Calculated properties

At the HSE06 + Boltzmann transport with a constant mean free path level, Hf3Nb2Ga3 (P63/mcm) (r2SCAN structure) (remark: the same calculation in r2SCAN missed its lab check) shows an effective carrier density derived from the magnitude of the averaged Hall coefficient at 295 K of 0.775 ×10²² cm⁻³ and a Hall mobility μH at 295 K per nanometer of mean free path of 2.52 cm² V⁻¹ s⁻¹. According to r²SCAN + Boltzmann transport with a constant mean free path, boron carbide (B13C2) (at the r2SCAN equilibrium geometry) (remark: this method missed its lab check) has an effective carrier density derived from the magnitude of the averaged Hall coefficient at 295 K of 4.62 ×10²² cm⁻³ and a Hall mobility μH at 295 K per nanometer of mean free path of 0.729 cm² V⁻¹ s⁻¹. At the PBEsol + Boltzmann transport with a constant mean free path level, Lu3Cu4Ge4 (Immm, #71) (r²SCAN geometry, a < b < c setting) (remark: the same calculation in r2SCAN missed its lab check; so anisotropic that a polycrystal's value can lie far from the mean) shows an effective carrier density derived from the magnitude of the averaged Hall coefficient at 295 K of 0.954 ×10²² cm⁻³ and a Hall mobility μH at 295 K per nanometer of mean free path of 2.31 cm² V⁻¹ s⁻¹. At the r²SCAN + SOC + Boltzmann transport with a constant mean free path level, LuHCl (R-3m, #166) (at the r2SCAN equilibrium geometry) (remark: the same calculation in r2SCAN missed its lab check; without dispersion, so weakly bound layers or chains may lie too far apart; so anisotropic that a polycrystal's value can lie far from the mean; numerically unsure, as it hardly conducts in one direction) shows an effective carrier density derived from the magnitude of the averaged Hall coefficient at 295 K of 0.0990 ×10²² cm⁻³.